First-principles data

According to RPBE on r2SCAN geometries, Ru migration by the interstitial mechanism in IrO2 in P42/mnm (remark: not checked against measurements) has an energy barrier for migration parallel to [001] of 0.08 eV, a 3D migration barrier of 1.38 eV and a solution energy at the highest saddle point, relative to bulk Ru of 4.84 eV.

At the r2SCAN + Boltzmann transport with a constant mean free path level, RhZn13 in C2/m (DFT structure at the r2SCAN level, a axis longest and c shortest) (remark: this method missed its lab check; the bands' parts of the mean Hall coefficient nearly cancel, so unequal scattering could change even its sign) shows an apparent carrier density 1/(e·abs(⟨R_H⟩)) at 295 K of 6.14 ×10²² cm⁻³ and a 295 K Hall mobility per nm of MFP of 0.655 cm2/V·s.

At the r2SCAN on HSE06 geometries level, magnesium at the zinc position adjacent to a zinc vacancy in wurtzite zinc monoxide (charge +1, spin 3/2, about Cs symmetry, nucleus: Zn with 4 O at 1.94 to 2.00 Å, 2.0 Å from the atom with the most spin, mean of 2 alike, the higher in isotropic coupling's size of 2 such) shows a ⁶⁷Zn quadrupolar coupling constant C_Q of 12.8 MHz and a net unpaired spin inside the atomic Voronoi polyhedron of 0.013 electrons.

According to ωB97M-V/SMD//B3LYP-D4, the aqueous reaction of the OH⁻ ion with BF2-OSi(OH)3 (a model cluster for borosilicate glass) that breaks the B–O bond (with 3 extra explicit water molecules and 1 M etchant, via an associative route other than the lowest route identified) (remark: this method missed its lab check; rough, as a constrained structure stands in for a saddle) has an activation free energy at 25 °C (largest rise from the reactants or any earlier minimum) of 98.5 kJ/mol.

At the rev-vdW-DF2//r2SCAN+rVV10 level, atomic F adsorbed on 4H-SiC(0001), with one H on each top Si atom (1.02/nm² coverage) (remark: not checked against measurements; at best metastable, as a reacted form is lower in r2SCAN+rVV10; a bond of the surface opens) shows an adsorption energy (negative if bound) of -2.21 eV and an adsorption energy referenced to half a gas-phase F2 molecule of -1.03 eV.

At the HSE06-D3(BJ)//r2SCAN+rVV10 level, the reaction N-AlEt2* + H → N-AlEt* + C2H6 (ligand's removal by a hydrogen atom; following N-H* + AlEt3 → N-AlEt2* + C2H6; the grafted Al is bonded to one N and one NH2 of the surface) on AlN(10-10), with one NH2 on each top Al and one H on each top N (0.93 nm² cell) (remark: not checked against measurements) shows an activation barrier from the adsorbed state of 0.65 eV, a relative energy of the transition state (zero = separated reactants) of 0.61 eV, a reverse activation energy from the adsorbed products of 2.16 eV and an overall energy barrier including desorption (largest rise from any state to a later one) of 0.65 eV.

According to HSE06 on r2SCAN geometries, an O atom (bonded to 4 In; 3.15 Å from the defect) at an O vacancy (charge 0; the missing O was bonded to 4 In; nearest metals In at 2.1 Å, In at 2.2 Å, In at 2.6 Å, In at 2.7 Å and Zn at 3.3 Å) in a-In-Zn-O (cation ratio In:Zn = 5:1) (remark: such values missed their lab check; a learned potential made the glass; the structure isn't a minimum in HSE06) has a NQCC C_Q for ¹⁷O of 2.71 MHz.

According to PBEsol, rock salt Al0.67Sc0.33N with In on 4.17% of the cation sites (stress-free, one quasi-random Al30Sc16In2N48 cell) (remark: not checked against measurements) has a cell length a of 4.240 angstrom.

According to LC-ωPBE-D3(BJ)/SMD//B3LYP-D4, HF2⁻-induced splitting of SiH(GeH3)F-GeH3 (SiGe model cluster) at its Si–Ge bond under aqueous conditions (associative pathway, 3 additional explicit waters, etchant concentration 1 mol/L) (remark: this method missed its lab check; rough, as its top isn't a saddle; B3LYP-D4 and ωB97M-V disagree, so the saddle may be misplaced; ωB97M-V's barriers for Ge and SiGe are far above those from measured etch rates) has an activation free energy at 25 °C (largest rise from the reactants or any earlier minimum) of 77.2 kJ/mol and a common logarithm of the transition-state theory (TST) rate per bond per second in 1 molar etchant at 25 °C of -0.7.

According to ωB97M-V/C-PCM//B3LYP-D4, H3O⁺-mediated Si–C bond hydrolysis in Si(OSiH3)2(OH)–CH3 (low-k SiCOH cluster model) in aqueous solution (1 M etchant, +3 explicit H2O, dissociative route) (remark: this method missed its lab check; the change with temperature is unreliable; probably too high, as the hydronium must stay beside the bond) has a common logarithm of the transition-state theory (TST) rate per bond per second in 1 molar etchant at 80 °C of -17.3 and a common logarithm of the transition-state theory (TST) rate per bond per second in 1 molar etchant at 160 °C of -13.6.

According to optB88-vdW//rev-vdW-DF2, the reaction WBr5(g) + 9/2 SiH4(g) → WSi2(s) + 5/2 SiBr2(g) + 9 H2(g) (remark: this method missed its lab check, putting depositions too far uphill) has a ZPE-uncorrected reaction energy (electronic energies only) of -0.30 eV, a ΔG at 200 °C with each gas at 1 bar of -4.03 eV, a ΔG at 300 °C with each gas at 1 bar of -4.73 eV and a ΔG at 400 °C with each gas at 1 bar of -5.45 eV.

At the LDA level, rock salt GaN with Mg on 8.33% of the cation sites and Ti on 8.33% of the cation sites (stress-free, one quasi-random Ga40Mg4Ti4N48 cell) (remark: the same calculation in HSE06 missed its lab check) shows a computed band gap (counting any defect levels) of 1.31 eV.

At the r2SCAN level, gold at an interstitial site in sapphire (aluminum(III) oxide) (remark: the guest may have taken a host atom's site) shows a nearest-neighbor Au-O distance (charge state +5) of 1.96 angstrom, a nearest-neighbor Au-O distance (charge state +4) of 1.97 angstrom, a nearest-neighbor Au-O distance (charge state +3) of 2.03 angstrom, a nearest-neighbor Au-O distance (charge state +2) of 2.04 angstrom and a nearest-neighbor Au-O distance (charge state +1) of 2.03 angstrom.

According to r2SCAN, interstitial hydrogen in amorphous InGaZnO4 quenched at 3 K/ps (q = -1, hydroxyl, r(O–Ga) = 1.87 Å, r(O–Zn) = 2.01 Å, r(H···O) = 2.49 Å for the next-nearest O) (remark: a learned potential made the glass; this method's wavenumbers just missed their lab check) has a harmonic O–H stretch wavenumber of 3684 cm-1, an O–H bond length of 0.969 angstrom and a net Bader charge of H of 0.58 e.

At the r2SCAN+rVV10 level, a gain peak (mostly the Ge-H stretch of GeH bonded to Ge and two Si) in the infrared difference spectrum (after less before, reacting groups only, field normal to the surface, 20 cm-1 line width) of the step NH3(g) → NH2* + H* (at the two atoms of one dimer (bare Ge and bare Ge)) on (001) face of silicon (2×1 structure, rest of the surface covered with H) (cell area 2.4 nm²) (remark: not checked against measurements; this method's intensities are noisy on Si and Ge, and weak ones by twofold or more; the product may have lower forms) shows an IR intensity gained per cell (single-line equivalent at equal height) of 20 km/mol.

At the r2SCAN+rVV10 level, iPrOH adsorbed on hydroxylated monoclinic HfO2(-111), with 2.3 terminal OH and 2.3 bridging OH per nm² (adsorbed as the whole molecule, 0.76 per square nanometre) shows a net QTAIM charge of the adsorbate of 0.02 e and an adsorption-induced change in vacuum level, ΔE_vac of -0.45 eV.